barium gallium aluminum telluride (BaGaAlTe$_{4}$) (P4/nbm)
functional: DFT-PBEsol
lowest optical phonon at the zone centre (negative if imaginary): 26.77 cm⁻¹

calcium palladium aluminum germanide (Ca$_{3}$PdAl$_{3}$Ge$_{2}$) (P-62m)
functional: PET-OMAD-S (machine-learned potential)
lowest optical phonon at the zone centre (negative if imaginary): 115.5 cm⁻¹

La$_{2}$Pd$_{2}$Au$_{3}$ intermetallic (C2/m)
functional: DFT-PBEsol
lowest optical phonon at the zone centre (negative if imaginary): 56.36 cm⁻¹

Sc$_{3}$AgIn$_{2}$ intermetallic (P-3m1)
functional: DFT-PBEsol
lowest optical phonon at the zone centre (negative if imaginary): 41.34 cm⁻¹

PtAgCu$_{2}$ intermetallic (I4/mmm)
functional: DFT-PBEsol
lowest optical phonon at the zone centre (negative if imaginary): 114.7 cm⁻¹

indium gallium aluminum antimonide (In$_{2}$GaAl$_{2}$Sb$_{5}$) (I-4m2)
functional: DFT-PBEsol
lowest optical phonon at the zone centre (negative if imaginary): 36.85 cm⁻¹

calcium nickel aluminum silicide (Ca$_{3}$NiAl$_{3}$Si$_{2}$) (P-62m)
functional: PET-OMat-S (machine-learned potential)
lowest optical phonon at the zone centre (negative if imaginary): 153.3 cm⁻¹

Zr3Fe2Ir (P4/mmm)
functional: DFT-PBEsol
lowest optical phonon at the zone centre (negative if imaginary): 67.92 cm⁻¹

SrLa$_{4}$Pt$_{4}$ intermetallic (I4/m)
functional: SevenNet-l3i5 (machine-learned potential)
lowest optical phonon at the zone centre (negative if imaginary): 28.15 cm⁻¹

cesium sodium tantalum sulfide (CsNa$_{2}$TaS$_{4}$) (I-42m)
functional: PET-MAD-S 1.6+D3(BJ) (machine-learned potential)
lowest optical phonon at the zone centre (negative if imaginary): 53.50 cm⁻¹

AuAsTe$_{4}$ (C2/m)
functional: PET-OMat-S (machine-learned potential)
lowest optical phonon at the zone centre (negative if imaginary): 32.96 cm⁻¹

Y$_{2}$IrNi intermetallic (Amm2)
functional: MACE-MPA-0 (machine-learned potential)
lowest optical phonon at the zone centre (negative if imaginary): 98.52 cm⁻¹

tungsten titanium vanadium carbide (WTi$_{2}$VC$_{4}$) (C2/m)
functional: PET-OMAD-S (machine-learned potential)
lowest optical phonon at the zone centre (negative if imaginary): 134.5 cm⁻¹

PdAuIn intermetallic (R-3m)
functional: SevenNet-0 (machine-learned potential)
lowest optical phonon at the zone centre (negative if imaginary): 47.07 cm⁻¹

Fe$_{6}$PdNi$_{5}$ intermetallic (Cmmm)
functional: DFT-PBEsol
lowest optical phonon at the zone centre (negative if imaginary): 136.2 cm⁻¹

hafnium zirconium titanium nitride (Hf$_{2}$ZrTiN$_{4}$) (R-3m)
functional: PET-MAD-S 1.6 (machine-learned potential)
lowest optical phonon at the zone centre (negative if imaginary): 88.37 cm⁻¹

PbCd2ZnSe4 (Cm)
functional: DFT-PBEsol
lowest optical phonon at the zone centre (negative if imaginary): 25.46 cm⁻¹

rubidium sodium cadmium oxide (RbNaCdO$_{2}$) (C2/c)
functional: DFT-PBEsol
lowest optical phonon at the zone centre (negative if imaginary): 30.61 cm⁻¹

RbLiGeF$_{6}$ (P312)
functional: DFT (LDA)
lowest optical phonon at the zone centre (negative if imaginary): 75.09 cm⁻¹

V$_{2}$GeO$_{6}$ (C2/m)
functional: DFT-PBEsol
lowest optical phonon at the zone centre (negative if imaginary): 120.7 cm⁻¹

hafnium niobium telluride (Hf$_{2}$NbTe$_{6}$) (C2/m)
functional: rVV10
lowest optical phonon at the zone centre (negative if imaginary): 45.57 cm⁻¹

ScZr2Zn3 (P4/mmm)
functional: PET-MAD-S 1.6 (machine-learned potential)
lowest optical phonon at the zone centre (negative if imaginary): 89.07 cm⁻¹

Y$_{2}$PdAg intermetallic (P4/mmm)
functional: PET-MAD-S 1.6 (machine-learned potential)
lowest optical phonon at the zone centre (negative if imaginary): 80.61 cm⁻¹

Y2Ir3Ga (P63/mmc)
functional: PET-MAD-S 1.6 (machine-learned potential)
lowest optical phonon at the zone centre (negative if imaginary): 63.08 cm⁻¹